Within rev-vdW-DF2, an isolated Cr adatom on clean β-Mo₂N(001) is found to have a d(ad–Mo), shortest, most stable site of 2.73 Å, a height h at the preferred adsorption site, above the top atom of the clean surface of 1.47 Å, a Bader charge at the preferred adsorption site of 0.20 e and a Hirshfeld spin moment (absolute value) of the adsorbed atom at its global-minimum adsorption site of 3.92 μ_B.

an Ag monomer on Mo(211) was studied in r2SCAN+rVV10 (remark: the slab's magnetism may be an artefact), where its shortest distance to an Mo atom at the transition state of the lowest-barrier hop equals 2.76 Å, its adatom height at the transition state of the easiest hop, relative to the clean surface's outermost atom equals 1.56 Å, its Bader charge at the saddle point of the lowest-barrier hop equals -0.29 e and its abs(μ_spin) on the adatom (Hirshfeld, easiest-hop saddle) equals 0.01 μ_B.